Computed values

r2SCAN meta-GGA predicts that Y2ZnS4 (space group Pnma) (at 300 K) has an upper cut-off frequency enclosing 50% of the integrated spectral thermal conductivity κ(ω) of 40 cm-1 and an upper cut-off frequency enclosing 90% of the integrated spectral thermal conductivity κ(ω) of 104 cm-1.

r²SCAN+rVV10 predicts that Cu₂SiTe₃ (space group #9) (temperature: 300 K) has an upper cut-off frequency enclosing 50% of the integrated spectral thermal conductivity κ(ω) of 31 cm-1 and an upper cut-off frequency enclosing 90% of the integrated spectral thermal conductivity κ(ω) of 79 cm-1.